Simulation summary

DD-RSH-CAM with spin-orbit coupling predicts that GeMgP2 (P-4m2, #115) has a calculated DD-RSH-CAM Eg(min. direct) − Eg(fundamental) of 0.00 eV. Boltzmann equation in PET-MAD, on a structure that the potential relaxed and DFT didn't predicts that AlCaGa2N3O (P3m1, #156) (temperature: 300) has a Tr(κL)/3 at 300 K (BTE, ML interatomic potential) of 44.85 W/m-K, a lattice thermal conductivity along the most conductive direction at 300 K from the Boltzmann transport equation with a machine-learned potential of 54.05 W/m-K, a Boltzmann-transport lattice thermal conductivity κl along the poorest-conducting direction at 300 K from a machine-learned force field of 26.46 W/m-K, a lattice thermal conductivity anisotropy ratio κ_max/κ_min at 300 K (BTE, machine-learned potential) of 2.04, a directionally averaged lattice thermal conductivity κL of the isotopically pure crystal at 300 K from the phonon BTE with an ML potential of 47.23 W/m-K and a mean frequency-normalised phonon linewidth at 300 K from MLIP-based Boltzmann transport of 0.50 %. evGW0 gives Ga2Mg3Te4 (I4_1/amd, #141) a calculated energy gap of 1.0 eV. r2SCAN predicts that AlB2CrO6 (C2/m, #12) has a G of 97 GPa and a modulus of elasticity of 249 GPa.